ordered InSe0.75S0.25, 2D form by DFT-LDA (remark: doubtful) => electron affinity 4.91 eV
WSSe, sheet by PBE0@PBE (remark: doubtful) => electron affinity 3.35 eV
ordered HfS0.5Se1.5, 2D form by MS2 => electron affinity 5.12 eV
bismuth telluride (Bi2Te3), 2D form by PBE+D3(BJ) => electron affinity 4.32 eV
molybdenum diselenide (MoSe2), 2D form, +0.5% in-plane uniaxial strain perpendicular to the shortest lattice vector by HSE06 hybrid DFT => electron affinity 3.68 eV
BiSbTe3, sheet, -1% biaxial strain in its plane by GGA-PBEsol => electron affinity 4.22 eV
tungsten disulfide (WS2), 2D form by GGA-PBE => electron affinity 3.87 eV
InSbS3, sheet, on the lattice of BiSbS3 by GGA-PBEsol => electron affinity 4.69 eV
SnHfS4, 2D form, +1.5% uniaxial strain along the shortest lattice vector by GGA-PBEsol => electron affinity 6.24 eV
ordered W0.5Mo0.5S2, 2D form, under an in-plane biaxial strain of +1% by DFT-LDA => electron affinity 4.53 eV
ReMoV2SeS7, 2D form, at the lattice parameters of W2MoReSeS7 by HSEsol (remark: doubtful) => electron affinity 4.85 eV
gallium telluride (GaTe), 2D form by HSE06 hybrid DFT => electron affinity 3.47 eV